We ran HSE on SrZrTeO6 [P312] and found that its calculated minimum direct band gap is 4.62 eV and its calculated band gap including spin-orbit coupling is 4.55 eV.